Calculated properties

Crystal & Symmetry & Theory & Calculated band gap [eV] \\
\hline
cubic Mg₆AsP₃ & No. 206 & TASK & 2.7 \\